First-principles data

Pd3Au3Cu2 (Immm), (100) surface, 7.8 Å film by HSE06 hybrid DFT → work function 5.07 eV
Sc5Ir4In(101) (P4/mmm, no. 123), 9.2 Å thick layer by LAK → work function 3.48 eV
CrIr4, thin (110)-oriented layer, t_film ≈ 8 Å, surface ∥ parent {210}_cubic, outermost Ir → Co by DFT (PBEsol) → work function 4.81 eV
CaInN (P4/nmm, no. 129), neutral Ca monovacancy, 24-atom host supercell by HISS → density of states within about 0.4 eV of the Fermi level 0.118 states/eV per atom
K3ReH6(110) (Fm-3m, no. 225), 9.0 Å thick layer by HSE06 hybrid DFT (remark: doubtful) → computed band gap 0.64 eV
MgTiIrGa (F-43m), (110) surface, 6.6 Å film by DFT-LDA (remark: doubtful: it includes the strain energy of another functional's geometry) → surface energy 2.04 J/m²
Ga6SbAs5 (P31m, no. 157) by PET-MAD-S 1.6 (machine-learned potential) (remark: without LO-TO splitting) → highest zone-center phonon frequency 264 cm⁻¹
NiTaO4 (I4_1md, no. 109) by PBEsol+DMFT → largest lasting moment of a d shell in the paramagnet 0.932 μB, largest instantaneous moment of a d shell 1.360 μB
GdSi, (010) film, about 8 Å thick, with La for the outermost Gd by HSE06 hybrid DFT → net magnetic moment 1.99 μB per atom
Al2B3P4As(11-20) (R3m, no. 160), 3.5 Å thick layer by HSE06 hybrid DFT → ionization potential 5.81 eV
Fe3CoNi6 (P2_1/m, no. 11) by r2SCAN meta-GGA → formation energy -0.08 eV per atom
niobium(IV) oxide(001) (P2_1/c, no. 14), 10.1 Å thick layer by DFT-LDA → ionization potential 4.99 eV
gadolinium disilicate (C2/m, no. 12), In incorporated on the Si sublattice, 1/6 substitution by PET-OMat-S+D3(BJ) (machine-learned potential) → substitution energy 6.49 eV
CoCu2Al2 (I4mm, no. 107) by DFT (PBEsol) (remark: without LO-TO splitting) → highest zone-center phonon frequency 334 cm⁻¹
BaBiSe3 (P-1, no. 2), neutral Se monovacancy (4-fold site), 30-atom cell, chemical potentials of the pure elements by SCAN+rVV10 (remark: doubtful: it includes the strain energy of another functional's geometry) → formation energy 0.58 eV
ZnSnBiSb (Cc, no. 9) by AM05 → density of states within about 0.4 eV of the Fermi level 0.090 states/eV per atom
BaMg2Ti2O7 (Cmm2, no. 35) by r²SCANh → computed band gap 2.15 eV
3R-tungsten(IV) sulfide by HSEsol → computed band gap 1.53 eV [observed: optical gap = 2.07 eV (3R)]
BaSrRh2Co2Sn4 (Imma, no. 74) by r²SCAN+rVV10 → volume 21.4 Å³ per atom
Ta4GaP (P4/mcc), Al substituting for Ga, 1 in 4 by r2SCAN meta-GGA → density of states within about 0.4 eV of the Fermi level 0.503 states/eV per atom
InAt3 (C2/m, no. 12), 2D slab, 2L by HSE06+D3 → cleavage energy 0.15 J/m²
ordered Ga0.25Al0.75As (R3m, no. 160), Pb incorporated on the Al sublattice (site 4 of 6), 1/18 substitution by MN15 (remark: doubtful) → computed widest gap near the Fermi level 1.447 eV, computed gap between filled and empty levels 1.447 eV, net spin moment of the cell 1 μB [observed: undoped Ga0.25Al0.75As (alloy, F-43m): band gap = 2.0 eV (300 K, indirect, Schottky barrier photoresponse)]
CsF2(001) (I4/mmm, no. 139), 7.1 Å thick layer by HSE06 hybrid DFT → work function 7.42 eV
Zr3Ta2C5(100) (C2/m, no. 12), 18.7 Å thick layer by MACE-MPA-0 (machine-learned potential) → surface energy 3.64 J/m²